DFT results

formula & system & method & remark & E$_{ads}$ of the molecule (negative = bound) [eV] \\
\hline
clean tungsten (110) surface & MoCl5 adsorbed on a full inhibitor layer of 1-hexyne (bound by BuCCH → C6H9* + ½ H2; 5.4 per nm²), less one molecule per cell,, simulation cell cross-section 1.48 nm² & r2SCAN+rVV10 & not checked against measurements; the adsorbed precursor is ionized, so this holds only at about one per cell & -1.33 \\
methylated amorphous SiO2 (a model of SiOCH), with 2.8 Si-CH3 and 1.4 OH per nm² & diethyl disulfide adsorbed, 1.45 nm² cell & ωB97M-V//r2SCAN+rVV10 & not checked against measurements; one patch of a glass that a learned potential made; the slab may have a lower form & -0.80 \\
bare Ru(0001) & tricarbonyl(2,3-dimethylbutadiene)ruthenium adsorbed on a full inhibitor layer of acetic acid (bound by AcOH → C2H3O2* + ½ H2; 7.6 per nm²), 1.57 nm² cell & optB88-vdW//r2SCAN+rVV10 & not checked against measurements & -0.57 \\
amorphous Si$_{3}$N$_{4}$ with 4.3 NH$_{2}$ and 4.3 NH per 100 Å² of surface & RuO4 adsorbed on a full inhibitor layer of acetylacetone (enol) (bound by Hacac + NH2* → C5H7O2* + NH3; 3.4 per nm²), simulation cell cross-section 1.16 nm² & HSE06-D3(BJ)//r2SCAN+rVV10 & not checked against measurements; one patch of a glass that a learned potential made; the slab has a lower form & -0.40 \\
amorphous Al$_{2}$O$_{3}$ with 7.2 OH per 100 Å² of surface & H2 adsorbed on a full inhibitor layer of trichloro(propyl)silane (bound by Si(nPr)Cl3 + H* → SiC3H7Cl2* + HCl; 2.7 per nm²), simulation cell cross-section 1.11 nm² & optB88-vdW//r2SCAN+rVV10 & r2SCAN+rVV10 missed its lab check on layers' densities and losses; one patch of a glass that a learned potential made; the slab has a lower form & -0.17 \\